DFT results

| compound | space group | case | theory | remark | result |
|---|---|---|---|---|---|
| OH-covered Al-terminated Al<sub>3</sub>Ta(110) | - | surface cell area 1.4 nm² | rev-vdW-DF2 | the surface itself rearranges; lies above a mixture of thinner and denser layers in rev-vdW-DF2 | work function Φ at 6.5 nm⁻² 3.31 eV; average net Bader charge on each adsorbate at 6.5 nm^-2 -0.94 e; work function Φ at 8.6 nm⁻² 3.20 eV; average net Bader charge on each adsorbate at 8.6 nm^-2 -0.94 e; work function Φ at 10.8 nm⁻² 3.11 eV; average net Bader charge on each adsorbate at 10.8 nm^-2 -0.92 e |
| B-substituted wurtzite Al<sub>0.75</sub>Sc<sub>0.25</sub>N (8.33% cation-site substitution) | - | (0001) thin film under +2% biaxial strain, one quasirandom Al<sub>32</sub>Sc<sub>12</sub>B<sub>4</sub>N<sub>48</sub> supercell, monodomain state | DFT (LDA) | the same calculation in r2SCAN+rVV10 missed its lab check | d33,f (clamped film, out-of-plane) 18.63 pm/V |
| amorphous Al<sub>2</sub>O<sub>3</sub> film surface with an areal OH density of 7.2/nm² | - | reaction Zr(NMe2)4 → Zr(NMe2)3* + NMe2* (Zr(NMe2)4 = tetrakis(dimethylamido)zirconium), 1.11 nm² supercell | r²SCAN+rVV10 | not checked against measurements; one patch of a glass that a learned potential made; other bonds change too; the slab has a lower form | E(adsorbed products) − E(separated reactants), with the surface annealed -1.42 eV |
| zinc-blende GaAs | F-43m | F on As's site, charge +1, spin 1/2, about Cs symmetry, nucleus: As with 4 Ga at 2.45 Å, 6.19 Å from the atom with the most spin, mean of 2 alike | DD-PBE0 on HSE06 geometries | this charge is never the stable one; rough, as it's sensitive to the k-mesh | arsenic-75 quadrupolar coupling constant C<sub>Q</sub> -4.43 MHz |